LDA run on Ga4NAs3 (space group Amm2), neutral As-site vacancy (site 2 of 2), 32-atom supercell, elemental reference states (remark: doubtful: it includes the strain energy of another functional's geometry) finished: formation energy E_f = 1.74 eV
r²SCAN run on cadmium metagermanate (space group R-3c) finished: density = 7.457 g/cc, average nearest-neighbor distance = 1.973 Å, cell length a = 5.274 Å, c lattice constant = 12.93 Å, average nearest-neighbor distance around Cd (CN = 3) = 2.205 Å [measured: CdGeO3 (diopside type, C2/c): density = 5.7 g/cm³ (direct density measurement)]
HSE06 run on Cd2InAl3O8 (space group Cm), Au substituting for Cd (site 2 of 2), 1 in 4 (remark: doubtful: two programs disagree under PBEsol) finished: cell length a = 17.94 Å, mean distance between the dopant and its 4 nearest neighbours = 2.201 Å
r²SCAN run on CaAuZn2Ge (space group I4mm), neutral Zn vacancy, 25-atom cell finished: average outward displacement of the defect's nearest neighbors = -0.008 Å, displacement d_max of the most displaced host atom = 0.135 Å
r2SCAN+rVV10 run on ordered CrS1.5Se0.5 (space group P3m1), neutral Se antisite on the Cr site (next to 3 S and 3 Se), 24-atom simulation cell (remark: doubtful: the moment doesn't fit the electron count, so bands are partly filled on this k-mesh) finished: total spin magnetic moment of the cell = 5.06 μ_B, largest local magnetic moment (spin contribution) = 2.361 μ_B
r²SCAN run on CdSe (space group Fm-3m), Au substituting for Cd, 1 in 16 finished: cell length a = 5.703 Å, volume change per atom = 0.402 %
MACE-MPA-0 (machine-learned potential) run on CuAgLa2 (space group Pmc21), (110)-oriented surface, 11.0-Å-thick slab finished: E_surf = 0.80 J m-2
MS-PBEl run on Al5Ag3 (space group P2/m), neutral Al-site vacancy (next to 5 Ag and 7 Al), 32-atom simulation cell finished: electronic density of states near the Fermi level (within about 0.4 eV) = 0.329 states/eV per atom
PET-OMat-S (machine-learned potential) run on Sc2IrPd3Si4 (space group P-4m2), neutral Si vacancy (site 2 of 3), 40-atom cell, from the pure elements finished: formation energy E_f = 0.99 eV
r²SCAN run on AlCd2AgO4 (space group I-42m), (100)-oriented surface, 12.6-Å-thick slab finished: computed band gap E_g = 0.47 eV
PBEsol+DMFT run on V2O5 (space group Fdd2) finished: largest long-lived d-shell local moment in the paramagnetic state = 0.049 μ_B, maximum short-time (τ = 0) d-shell moment = 1.471 μ_B
PBEsol run on CdMgSSe (space group Pmn21), (100)-oriented surface, 10.4-Å-thick slab finished: E_surf = 0.43 J m-2